DFT results

Within rVV10, ordered VI0.75Br1.25 (space group Cm) (remark: not the ground state) is found to have a Hill shear modulus of 12.58 GPa, an E_Hill of 32.24 GPa, a maximum zone-centre vibrational frequency of the computational cell of 231.1 1/cm, a largest on-site spin moment of 2.696 μB, a formation energy referenced to the P-3m1 phases of VI2 and VBr2 of 11.50 meV/atom and a Poisson's ratio (Voigt–Reuss–Hill average) of 0.281.

Mg3ZnO4 (space group P-43m) was studied in PBEsol, where its Hill shear modulus equals 44.18 GPa, its E_Hill equals 118.8 GPa, its maximum zone-centre vibrational frequency of the computational cell equals 530.9 1/cm, its formation energy referenced to the F-43m phases of ZnO and MgO equals -10.31 meV/atom, its Poisson's ratio (Voigt–Reuss–Hill average) equals 0.344 and its longitudinal sound velocity vl (polycrystalline) equals 7.260 km s⁻¹.

LiGeNO (space group R3m) was studied in SevenNet-l3i5 (machine-learned potential), where its Hill shear modulus equals 52.35 GPa, its E_Hill equals 132.6 GPa, its elastic stiffness constant C11 equals 252.6 GPa, its elastic stiffness constant C12 equals 87.16 GPa, its elastic stiffness constant C13 equals 29.46 GPa and its elastic stiffness constant C33 equals 125.4 GPa.

Within PBEsol, ordered Ga0.8Al0.2Sb (space group Imm2) is found to have a Hill shear modulus of 30.87 GPa, an E_Hill of 77.37 GPa, a Poisson's ratio (Voigt–Reuss–Hill average) of 0.253, a Vickers hardness HV from an empirical formula of 4.662 GPa and a longitudinal sound velocity vl (polycrystalline) of 4.198 km s⁻¹.